DFT results

formula & space group & system & functional & remark & result \\
\hline
LaIr₃ & R3̄m, no. 166 & (0001) plane strained biaxially by +1.6%, remaining dimensions unchanged & optB88-vdW & doubtful: the average over energy may be far from the value at the Fermi level itself, and can even change the other way & density of states within about 0.4 eV of the Fermi energy 0.866 states/eV per atom \\
SnSi7C4Ge4 & P3m1 & at 5 GPa & optB88-vdW & doubtful: the cells may differ in a second way, such as a distortion that only some of them made, so their differences needn't come from the stated change & density of states within about 0.4 eV of the Fermi energy 0.286 states/eV per atom \\
IrPtCo2Cu2 & P3m1 & +1% uniaxial strain along [0001] & DFT (LDA) & - & density of states within about 0.4 eV of the Fermi energy 1.047 states/eV per atom; spin polarisation in the vicinity of the Fermi level -42.41 %; largest local magnetic moment (spin contribution) 1.690 μ_B \\
In₂Ga₃AuBi₆ & P3m1, no. 156 & keeping the In₂Ga₃AuSb₆ lattice & DFT (LDA) & - & density of states within about 0.4 eV of the Fermi energy 0.265 states/eV per atom \\
Ir₃Ni₃Cd₈ & C2/m, no. 12 & - & DFT-PBEsol & - & density of states within about 0.4 eV of the Fermi energy 0.763 states/eV per atom \\
tellurium & C2/m, no. 12 & - & WC & doubtful: the k-mesh, or the interpolation on it, may be too coarse & density of states within about 0.4 eV of the Fermi energy 0.451 states/eV per atom \\
ordered W₀.₇₅Mo₀.₂₅S₃ & P4/mmm, no. 123 & - & LAK & doubtful & density of states within about 0.4 eV of the Fermi energy 0.555 states/eV per atom \\
WCr₃O₈ & Pm, no. 6 & (001) plane strained biaxially by -1.5% & DFT-r2SCAN & - & density of states within about 0.4 eV of the Fermi energy 0.278 states/eV per atom; spin polarisation in the vicinity of the Fermi level 76.82 %; largest local magnetic moment (spin contribution) 2.213 μ_B \\